Within vdW-DF-cx, a neutral O interstitial in B-type Sc2O3 [C2/m] (30-atom cell, O-rich) (remark: doubtful: it includes the strain energy of another functional's geometry) is found to have a defect formation energy of 0.91 eV.
A neutral P vacancy (V(P)) (5-fold site) in monoclinic CuP2 [P21/c] (24-atom supercell, P-rich conditions) was studied in RPBE (remark: doubtful: it includes the strain energy of another functional's geometry), where its defect formation energy equals 1.75 eV.
Within MACE-MPA-0 (machine-learned potential), a neutral Si vacancy (V(Si)) in monoclinic SiGe2N4 [P21/m] (28-atom supercell, referenced to the pure elements) is found to have a defect formation energy of 11.16 eV.
A neutral Mg-on-Zn antisite (Mg(Zn)) (site 5 of 5) in trigonal Zn5MgO6 [P3m1] (36-atom supercell, referenced to the pure elements) was studied in PBEsol+D3(BJ) (remark: doubtful: it includes the strain energy of another functional's geometry), where its defect formation energy equals -2.46 eV.
Within PBEsol, a neutral Si vacancy (V(Si)) in cubic Cr3Si [Pm-3n] (32-atom supercell, Si-rich conditions) is found to have a defect formation energy of 4.18 eV.
A neutral Sb vacancy (V(Sb)) (site 1 of 3) in monoclinic BiSb3Se3Te3 [Cm] (30-atom supercell, referenced to the pure elements) was studied in PET-MAD-S 1.6+D3(BJ) (machine-learned potential), where its defect formation energy equals 1.74 eV.
A neutral C interstitial in Ag [Fm-3m] (27-atom cell, from the pure elements) was studied in PET-OMAD-S (machine-learned potential), where its defect formation energy equals 4.10 eV.
Within SCAN, a neutral Si vacancy (site 4 of 4) in Ge2Si [P3m1] (48-atom cell, Ge-rich) (remark: doubtful: it includes the strain energy of another functional's geometry) is found to have a defect formation energy of 2.58 eV.
Within PBEsol, a neutral Ti vacancy (V(Ti)) in a sheet of TiS2 (48-atom supercell, Ti-rich conditions) is found to have a defect formation energy of 7.60 eV.
Within PBE, a neutral Cu interstitial in SiC [P63mc] (under +3.6% of biaxial strain in the (0001) plane, 32-atom cell, Si-rich) is found to have a defect formation energy of 5.26 eV.
A neutral Te vacancy (V(Te)) (site 2 of 4) in monoclinic SnGe4SeTe4 [Cm] (30-atom supercell, referenced to the pure elements) was studied in PBEsol (remark: doubtful: it includes the strain energy of another functional's geometry), where its defect formation energy equals 2.87 eV.
Within PBE, a neutral Sb vacancy (V(Sb)) in aurostibite (AuSb2) (24-atom supercell, Au-rich conditions) is found to have a defect formation energy of 1.03 eV.